Calculated properties

crystal & space group & system & theory & remark & result \\
\hline
BCl$_3$ on partially silylated alpha-cristobalite SiO$_2$(101) with 2.4 OSiMe3 and 2.4 OH per nm² & - & coverage 0.61 × 10¹⁴ cm⁻², molecular state & HSE06-D3//r2SCAN+rVV10 & not checked against measurements; distant slab atoms move, so it may depend on the cell's size; one of several forms of this termination; at best metastable, as a reacted form is lower in r2SCAN+rVV10 & adsorption energy (negative if bound) -0.59 eV \\
TiPt$_8$ & I4/mmm & (101)-oriented single crystal, current in the (101) plane at 90° to [11-1], completely diffuse boundary scattering at the surfaces & r2SCAN + a Boltzmann size-effect model & not checked against measurements; its bulk resistivity comes from a calculation that missed its lab check & ρ$_{film}$ (5 nm, 295 K) 21.6 μΩ-cm; ρ$_{film}$ (10 nm, 295 K) 17.2 μΩ-cm; ρ$_{film}$ (20 nm, 295 K) 14.8 μΩ-cm \\